We ran r²SCAN on YCo₃Ni₂ (space group #65) (remark: doubtful: it includes the strain energy of another functional's geometry) and found that its heat of formation is -0.15 eV atom⁻¹.
When CuInP₂Se₆ (space group #163) is calculated with PBE+D3(BJ), the heat of formation is -0.19 eV atom⁻¹.